Simulation summary

DFT-r2SCAN gives Pd2ZnIn (Fm-3m) a lattice constant a of 6.317 Å, a density of 10.36 g/cm³, a mean distance to the nearest neighbour of 2.735 Å and a shortest distance between two atoms of 2.735 Å.